Q: What does r²SCAN+D3(BJ) give for ordered Zr0.5Ti0.5SeS [Pm] ((1,1) superlattice)?
A: The V/N is 22.3 A^3/atom.

Task: estimate the DFT-r2SCAN result for V2Fe intermetallic [I4/mmm] (remark: doubtful).
Answer: V/N 12.6 A^3/atom

Task: estimate the DFT-r2SCAN result for lanthanum gold zinc silicide (La2AuZnSi2) [P-6m2].
Answer: V/N 23.1 A^3/atom

Q: What does DFT-HSE06 give for CaAsH [R3m]?
A: The V/N is 19.2 A^3/atom.

Q: What does PET-OMAD-S (machine-learned potential) give for indium niobium vanadium oxide (In2NbVO8) [C2/m] ((2,2) superlattice)?
A: The V/N is 14.2 A^3/atom.

Q: What does SevenNet-l3i5 (machine-learned potential) give for AuAgC2O6 [R32] ((2,2) superlattice)?
A: The V/N is 12.5 A^3/atom.

Q: What does DFT-r2SCAN give for titanium niobium platinum silicide (TiNbPt2Si2) [Pmc2_1] ((1,1) superlattice)?
A: The V/N is 15.0 A^3/atom.

Task: estimate the DFT-PBEsol result for CdHgZn4Se2Te4 [C222] (2 + 2 superlattice).
Answer: V/N 25.1 A^3/atom